DFT results

| crystal | system | functional | remark | result |
|---|---|---|---|---|
| gaseous Ga(hfac) | name: (hexafluoroacetylacetonato)gallium | ωB97X-D3(BJ) | - | Hirshfeld charge on the Ga atom 0.31 e; Hirshfeld charge on the hexafluoroacetylacetonato ligand -0.31 e |
| gaseous GaCl2(OSiH3)⁻ | doublet, anion of: dichloro(siloxo)gallium | ωB97X-D3(BJ) | - | Hirshfeld charge on the Ga atom 0.23 e; least positive Hirshfeld charge on one Cl atom -0.38 e; most positive Hirshfeld charge on one Cl atom -0.36 e; Hirshfeld charge on the siloxo ligand -0.49 e; Hirshfeld spin population on the Ga atom 0.71; lowest Hirshfeld spin population on one Cl atom 0.10 |
| gaseous GaMe3(CO) | name: carbonyltrimethylgallium | ωB97X-D3(BJ) | - | Hirshfeld charge on the Ga atom 0.42 e; Hirshfeld charge on each methyl ligand -0.19 e; Hirshfeld charge on the carbonyl ligand 0.16 e |
| gaseous GaS⁻ | singlet, anion of: gallium monosulfide | ωB97X-D3(BJ) | - | Hirshfeld charge on the Ga atom -0.26 e; Hirshfeld charge on the S atom -0.74 e |
| gaseous GaH2(NiPr2)⁺ | doublet, cation of: (diisopropylamido)dihydridogallium | ωB97X-D3(BJ) | - | Hirshfeld charge on the Ga atom 0.53 e; Hirshfeld charge on each lone H on the central Ga -0.07 e; Hirshfeld charge on the diisopropylamido ligand 0.62 e; Hirshfeld spin population on the Ga atom 0.02; Hirshfeld spin population on each lone H on the central Ga 0.01; Hirshfeld spin population on the diisopropylamido ligand 0.95 |
| gaseous GaCl(NH2)2⁻ | doublet, anion of: diamidochlorogallium | ωB97X-D3(BJ) | - | Hirshfeld charge on the Ga atom 0.12 e; Hirshfeld charge on the Cl atom -0.45 e; Hirshfeld charge on each amido ligand -0.33 e; Hirshfeld spin population on the Ga atom 0.71; Hirshfeld spin population on the Cl atom 0.08; Hirshfeld spin population on each amido ligand 0.12 |
| gaseous GaCpCl2 | name: dichloro(cyclopentadienyl)gallium | ωB97X-D3(BJ) | - | Hirshfeld charge on the Ga atom 0.48 e; Hirshfeld charge on the cyclopentadienyl ligand -0.03 e; least positive Hirshfeld charge on one Cl atom -0.23 e; most positive Hirshfeld charge on one Cl atom -0.21 e |
| gaseous GaCl2Br⁺ | doublet, cation of: bromodichlorogallium | ωB97X-D3(BJ) | - | Hirshfeld charge on the Ga atom 0.66 e; least positive Hirshfeld charge on one Cl atom -0.01 e; most positive Hirshfeld charge on one Cl atom 0.06 e; Hirshfeld charge on the Br atom 0.29 e; Hirshfeld spin population on the Ga atom 0.01; lowest Hirshfeld spin population on one Cl atom 0.00 |
| gaseous Ga(OSiH3)⁻ | doublet, anion of: (siloxo)gallium | ωB97X-D3(BJ) | more diffuse functions might bind the anion more; the ion is at best metastable | Hirshfeld charge on the Ga atom -0.40 e; Hirshfeld charge on the siloxo ligand -0.59 e; Hirshfeld spin population on the Ga atom 0.88; Hirshfeld spin population on the siloxo ligand 0.12 |
| gaseous Ga(allyl)2 | name: bis(allyl)gallium | ωB97X-D3(BJ) | - | Hirshfeld charge on the Ga atom 0.31 e; Hirshfeld charge on each allyl ligand -0.15 e; Hirshfeld spin population on the Ga atom 0.67; Hirshfeld spin population on each allyl ligand 0.17 |
| gaseous GaH(NEtMe)⁻ | singlet, anion of: (ethylmethylamido)hydridogallium | ωB97X-D3(BJ) | - | Hirshfeld charge on the Ga atom -0.25 e; Hirshfeld charge on the lone H on the central Ga -0.26 e; Hirshfeld charge on the ethylmethylamido ligand -0.49 e |
| gaseous GaMe(O2CH)⁺ | singlet, cation of: (formato)(methyl)gallium | ωB97X-D3(BJ) | - | Hirshfeld charge on the Ga atom 0.89 e; Hirshfeld charge on the methyl ligand 0.11 e; Hirshfeld charge on the formato ligand 0.01 e |
| gaseous GaMe(OSiH3)⁻ | singlet, anion of: methyl(siloxo)gallium | ωB97X-D3(BJ) | - | Hirshfeld charge on the Ga atom -0.05 e; Hirshfeld charge on the methyl ligand -0.37 e; Hirshfeld charge on the siloxo ligand -0.57 e |
| gaseous GaMe2(SiH3) | name: dimethyl(silyl)gallium | ωB97X-D3(BJ) | - | Hirshfeld charge on the Ga atom 0.43 e; Hirshfeld charge on each methyl ligand -0.16 e; Hirshfeld charge on the silyl ligand -0.11 e |